We ran a mean-field microkinetic model on rev-vdW-DF2 (worse than guessing on published processes) on Ru-on-Ru(0001) thermal ALD (Ru(PhEt)(chd) → N$_2$H$_4$) (doses: 10 Pa for 2 s then 100 Pa for 10 s, with 5 s purges, PhEt: ethylbenzene, chd: 1,3-cyclohexadiene) (remark: this model missed its lab check; the model has no sink for the precursor's carbon, so any that stays limits growth; no sign that the precursor is stable; rests on which adsorbates are assumed to crowd each other; the precursor may go on decomposing, so the real window may end far lower; the film may be impure) and found that its highest temperature of the ALD window (scanned from 50 to 400 °C) is 400 °C.

When C-site Br in 3C-silicon carbide [F$\bar{4}$3m, No. 216] (growth conditions chosen to minimise the dopant's formation energy, chemical potentials of -1.15 eV (Br) and -0.59 eV (C) referenced to the elements) is calculated with r2SCAN with HSE06 band edges + a hydrogenic model with r2SCAN's band mass (remark: not converged with the cell's size; not checked against measurements), the formation energy with Fermi level at valence band top (charge 0) is 7.51 eV.

We ran rev-vdW-DF2 on Br in place of one Al atom 4.2 Å below the Al/Ni-terminated NiAl(110) surface and found that its height of Br above the clean surface's top atoms is -4.06 Å, its displacement of Br from the lattice site is 0.11 Å, its distance from Br to the nearest Ni is 2.57 Å, its distance from Br to the nearest Al is 2.91 Å, its Bader charge of Br is -0.47 e and its largest displacement of a host atom is 0.18 Å.

When the aqueous cleavage of the Si-O bond of Si(SiH3)3-OH (a cluster model of silicon) by HF2⁻ (3 additional explicit water molecules, 1 M etchant, direct pathway without an adduct, not the lowest path found) is calculated with ωB97M-V/C-PCM//B3LYP-D4 (remark: this method missed its lab check), the Gibbs energy barrier at 25 °C (largest rise from the reactants or any minimum reached first) is 65.0 kJ/mol.

We ran HSE06 on r2SCAN geometries on an extra Ca atom in amorphous silicon oxycarbide with 9% C and no H (charge +2, mean over cells) (remark: not checked against measurements; the glass is a bond-switching model) and found that its barrier to migrate 10 Å from its lowest site is 1.49 eV.

When the reaction Ru(EtCp)2 → C14H17Ru* + H* (by C-H scission; Ru(EtCp)2 = bis(ethylcyclopentadienyl)ruthenium) at a full inhibitor layer of trichloro(propyl)silane (bound by Si(nPr)Cl3 → SiC3H7Cl2* + Cl*; 2.0 per nm²), less one molecule per cell, on Cu (111), bare (1.48 nm² slab cell, gas phase at 10 Pa) is calculated with transition-state theory on optB88-vdW//r2SCAN+rVV10 (remark: not checked against measurements; an unconfirmed saddle; assumes that the H is carried off; the inhibitors move aside, over an unknown barrier; with estimated vibrations), the log10 of the net rate per site in s⁻¹, ignoring competing reactions (150 °C) is 0.2, the log10 of the net rate per site in s⁻¹, ignoring competing reactions (250 °C) is 1.0 and the log10 of the net rate per site in s⁻¹, ignoring competing reactions (350 °C) is 0.8.

When the reaction Si-H + NH3 → Si-NH2 + H2 of one molecule with one Si-H bond in a-SiC:H (42 at.% H, Si$_{40}$C$_{44}$H$_{60}$) (cleavage of one 1.5 Å bond chosen for a low-lying product, between an attacked Si bonded to 1 H and 3 C and a leaving H bonded to 1 Si) is calculated with PBE0-D3(BJ) on r2SCAN+rVV10 geometries (remark: the glass is a bond-switching model), the calculated gap of the cell at Γ (before the molecule comes) is 4.47 eV, the calculated gap of the cell at Γ (with the molecule beside it, before it reacts) is 4.46 eV, the calculated gap of the cell at Γ (at the transition state) is 4.31 eV and the calculated gap of the cell at Γ (in the product) is 4.43 eV.

When chd adsorbed on Ru/Si-terminated CsCl-type RuSi(110) (chd: 1,3-cyclohexadiene) is calculated with detailed balance with unit sticking on r2SCAN+rVV10//rev-vdW-DF2 (remark: the same calculation in rev-vdW-DF2 missed its lab check on binding energies), the log10 of the desorption rate constant in s⁻¹ (200 °C) is 1.2, the log10 of the desorption rate constant in s⁻¹ (300 °C) is 4.1 and the log10 of the desorption rate constant in s⁻¹ (400 °C) is 6.1.

When an F atom (bonded to Ta; F-Ta 1.87 Å) of intact adsorbed TaF5 on bare RuAl(110) surface (θ = 1.00 nm⁻²) is calculated with r2SCAN on r2SCAN+rVV10 geometries, the Bader charge of F (ground state) is -0.66 e, the Bader charge of F (with the core hole, counting its charge) is 0.01 e and the adsorbate's gain of Bader electrons with the core hole (which overstates the charge transfer) is 0.62.

We ran rev-vdW-DF2 on the band of the Si-P stretch of PH2 bonded to Si (mixed with the motion of the slab's own bonds; one mode per cell) at the reacting site after the step PH3(g) → PH2* + H* (at the two atoms of one dimer (bare Si and bare Si)) on clean Si(001)-(2×1) surface (supercell cross-section 2.4 nm²) (remark: the product may have lower forms) and found that its mean length of the stretching bonds is 2.286 Å.

We ran CCSD(T)//ωB97X-D3(BJ) on the gas-phase DEA reaction HfH$_3$ + e⁻ → HfH$_2$⁻ + H (remark: not checked against measurements) and found that its thermochemical threshold energy at 0 K is 2.45 eV.

We ran HSE06 on r2SCAN geometries on a Ga atom (bonded to 5 O; 3.97 Å from the defect) at an O vacancy holding one H (charge -1; as H on metal; the missing O was bonded to 3 Ga; nearest metals Ga at 1.6 Å, In at 1.8 Å, Ga at 2.1 Å, Ga at 3.1 Å and Ga at 3.4 Å) in amorphous indium gallium oxide with an atomic In:Ga ratio of 1:5 (remark: such values missed their lab check; a learned potential made the glass; metals trap two of the electrons, and in HSE06 such forms are almost never as stable as charge +1) and found that its quadrupole coupling C_Q of ⁷¹Ga is 18.5 MHz.

When Mg-site Zn in MgO (magnesium oxide) (most stable configuration of each charge state) is calculated with r2SCAN (remark: not checked against measurements), the isotropic principal value of the elastic dipole (positive if it expands the crystal) (charge 0) is 0.9 eV.

When the 12 non-hydroxyl O atoms (those within 4 Å of the defect) at interstitial H (charge +1; as a hydroxyl; nearest metals Zn at 2.2 Å, Ga at 2.4 Å, In at 2.7 Å, Ga at 2.8 Å and In at 2.9 Å) in amorphous InGaZnO4 is calculated with r2SCAN (remark: not checked against measurements; a learned potential made the glass; without the cell's charged background, about 0.2 eV higher per unit of positive charge), the mean initial-state O 1s binding-energy shift (relative to the same atoms without the defect) is 0.10 eV.

We ran B2GP-PLYP-D3(BJ)//ωB97X-D3(BJ) on gaseous BEtCl (name: chloro(ethyl)boron) and found that its adiabatic ionization energy is 6.53 eV.

When Ru in place of one Rh atom 2.2 Å below the stepped Rh(211) surface is calculated with rev-vdW-DF2, the height of Ru above the clean surface's top atoms is -2.21 Å, the displacement of Ru from the lattice site is 0.03 Å, the distance from Ru to the nearest Rh is 2.58 Å, the Bader charge of Ru is 0.26 e and the largest displacement of a host atom is 0.02 Å.

We ran scalar-relativistic r2SCAN on an isolated pair of neutral F and Y atoms (lowest electronic state found) and found that its energy of the next electron configuration found above the lowest (0.6 Å apart) is 0.82 eV, its energy of the next electron configuration found above the lowest (0.7 Å apart) is 0.70 eV, its energy of the next electron configuration found above the lowest (0.8 Å apart) is 0.18 eV, its energy of the next electron configuration found above the lowest (0.9 Å apart) is 0.83 eV, its energy of the next electron configuration found above the lowest (1 Å apart) is 0.41 eV and its energy of the next electron configuration found above the lowest (1.1 Å apart) is 0.04 eV.

When a bilayer of α-In2Se3-type In2S3 (fourfold side down) with its upper layer shifted 7/12 of the cell's long diagonal from AbBcA AbBcA stacking (sites lettered from the bottom, anions in capitals, AbBcA BcCaB is at 1/3) is calculated with r2SCAN+rVV10 (remark: not checked against measurements; rough, as the gap is nearly or fully closed; a layer's own planes slip at some shifts, so it may keep its form only by symmetry), the energy relative to AbBcA BcCaB stacking is 6.63 meV per unit cell, the interlayer spacing between the facing atomic planes is 3.083 Å and the electrostatic potential step (vacuum above minus below) is -3168.7 mV.

When cyclo[CH(SiH)CHCHCHCH]* decomposition to (Cp)* and SiH* over Si-terminated TiSi(210) (indexed with b < c < a) is calculated with RPBE//rev-vdW-DF2 (remark: not checked against measurements), the reaction energy (each species adsorbed separately) is -0.27 eV.

We ran HISS + one-dimensional multiphonon theory with HSE06 coupling on N-site As in GaN (gallium nitride) (μ$_{tot}$(q = +1) = 1 μB, μ$_{tot}$(q = 0) = 0 μB) (remark: from an extrapolated curve; near or past the s-wave limit, so it only shows fast capture; such values missed their lab check badly, and real capture can be far faster) and found that its direct multiphonon capture cross-section at 300 K (hole capture at charge 0) is 5.4e-14 cm².

We ran PBE0-D3(BJ) on the gas-phase reaction W(NtBu)2(OiPr)2 → W(NtBu)2(OH)(OiPr) + propene and found that its magnitude of the transition state's imaginary frequency is 1466 cm-1, its C-H distance in the transition state (breaking bond) is 1.262 Å, its O-C distance in the transition state (breaking bond) is 2.176 Å and its O-H distance in the transition state (forming bond) is 1.444 Å.

When the reaction RhF* + H* → Rh* + HF* on Si-terminated MnP-type RhSi(011) (axes b < a < c) is calculated with rev-vdW-DF2 (remark: this method puts whole depositions too far uphill; a bond is so stretched that an adsorbate may be little more than its pieces), the reaction energy (each species adsorbed separately) is 0.74 eV.

We ran HSE06 on orthorhombic SrPtIn [Pnma, No. 62] (geometry optimized at the r²SCAN level, axis convention b < a < c) and found that its ballistic conductance per area (across the (001) plane) is 0.301 ×10¹⁵ S/m², its ballistic conductance per area (across the (100) plane) is 0.339 ×10¹⁵ S/m², its ballistic conductance per area (across the (010) plane) is 0.505 ×10¹⁵ S/m², its ballistic conductance per area (across the (110) plane) is 0.490 ×10¹⁵ S/m², its ballistic conductance per area (across the (101) plane) is 0.325 ×10¹⁵ S/m² and its ballistic conductance per area (across the (011) plane) is 0.468 ×10¹⁵ S/m².

We ran scalar-relativistic LDA on an isolated pair of neutral Mg and Xe atoms (lowest electronic state found, classical scattering by the repulsive part of the potential, by centre-of-mass energy) (remark: not checked against measurements) and found that its momentum-transfer cross section (at 100 eV) is 4.18 Å², its momentum-transfer cross section (at 300 eV) is 2.36 Å², its momentum-transfer cross section (at 1000 eV) is 1.18 Å² and its momentum-transfer cross section (at 3000 eV) is 0.552 Å².

We ran r2SCAN+rVV10 on wurtzite GaN with Li on 12.5% of the cation sites and Ta on 12.5% of the cation sites (stress-free, one quasi-random Ga36Li6Ta6N48 cell) and found that its mean Bader charge of Ga is 1.65 e, its mean Bader charge of Ta is 2.52 e, its mean Bader charge of Li is 0.87 e and its mean Bader charge of N is -1.66 e.

When polar orthorhombic (Pca21) HfO2 with Si on 6.25% of the cation sites, with the dopants filling adjacent cation planes in turn, normal to the polar phase's c axis (stress-free, Hf30Si2O64 cell, uniform polarization reversal through the tetragonal structure) is calculated with PBEsol (remark: not checked against measurements; the tetragonal structure is distorted), the switching barrier is 24.6 meV per formula unit, the energy of the reversed state relative to the start, with the dopants left in place is 0.0 meV per formula unit and the spontaneous polarization (half the charge switched along c) is 46.2 μC/cm².

When an ordered monolayer of the carboxylic acid C9H18O2 (R-COOH → RCOO* + ½ H2, R = octyl) on bare (0001)-oriented cobalt surface is calculated with r2SCAN+rVV10 on rev-vdW-DF2 geometries (remark: this kind of calculation missed its lab check), the packing density with the lowest energy per molecule (out of 3.81, 4.76 and 5.44) is 4.76 molecules/nm².

When Pt at the coincidence interface of Cu(111) with N-terminated TiN(111) (one solute atom per 0.66 nm², matched at 4:3 surface cells, rotated by 30°, TiN strained by -2.4% and -2.4%) is calculated with r2SCAN (remark: this method missed its lab check; an idealized interface, with no sites tried inside the TiN), the Rice-Wang change in the work of separation per solute atom (negative if embrittling) (solute on the TiN fracture surface) is 2.83 eV and the change in the work of separation per area (solute on the TiN fracture surface) is 0.68 J/m².

When a Mo atom (in C3H7Cl3MoO; bonded to O and 3 Cl, and to 2 O of the surface) of the adsorbed product of the step O-MoCl4* + iPrOH → O-MoCl3(OiPr)* + HCl (earlier: MoCl5 binds at O-H and loses Cl as HCl) on α-cristobalite SiO$_2$(101) surface with 4.9 single silanol groups per nm² (θ = 0.61 nm⁻²) is calculated with r2SCAN ΔSCF on r2SCAN+rVV10 geometries (remark: its lab check passed, but had no case like this; its calibration, in a metal, may not carry over; the product may have lower forms; about the mean of a spin-split line; functionals disagree widely; less sure for a transition metal in a compound), the core-level Mo 3d5/2 binding energy (from the vacuum level of the adsorbate-free surface, calibrated to one measured line) is 238.07 eV.

We ran RPBE//rev-vdW-DF2 on the dissociation of adsorbed CH$_2$ into adsorbed CH and H on Ir(111) (remark: not checked against measurements) and found that its reaction energy (each species adsorbed separately) is -0.67 eV.

We ran RPBE//rev-vdW-DF2 on surface decomposition of TaI$_2$* to TaI* + I* on the Al termination of Al$_3$Ta(110) and found that its activation barrier from the adsorbed reactant is 0.61 eV.

We ran r2SCAN on Si-site Cd in β-silicon nitride (in the q = -2 charge state) and found that its Bader charge of N (mean over 4 atoms 2.1 Å from the defect's centre) is -2.16 e, its Bader charge of Si (mean over 3 atoms 3.0 Å from the defect's centre) is 3.09 e, its Bader charge of N (one atom 3.0 Å from the defect's centre) is -2.31 e, its Bader charge of Si (mean over 2 atoms 3.1 Å from the defect's centre) is 3.09 e, its Bader charge of Si (mean over 3 atoms 3.2 Å from the defect's centre) is 3.09 e and its Bader charge of N (one atom 3.2 Å from the defect's centre) is -2.32 e.